First-principles data

substitutional Cl_O in the O-enriched (+5.6 O/nm²) W(110)/m-HfO$_2$(010)/W(110) junction, mixed Hf/W site (2 Hf, 2 W), 2.1 Å from the electrode's outermost plane at interface 1, 9.4×10¹³ cm⁻² / DFT (r2SCAN) (remark: one site in one model; the defect moves or rebonds away from this site; includes another atom's leaving its site) / number of Bader electrons that the electrode gains from the defect 0.52 / length of the Cl atom's shortest bond, to W 2.57 Å / Bader charge of the Cl atom -0.75 e
extra N atom at an interstitial site in an m-HfO$_2$(010) stack between TiN(001) electrodes, O-enriched by 3.7 per nm², 1.7 angstrom from the electrode's outer atomic plane at interface no. 1, 9.4×10¹³ per square centimetre / LAK (remark: one site in one model) / number of Bader electrons that the electrode gains from the defect -1.25 / Bader charge of the N atom -1.40 e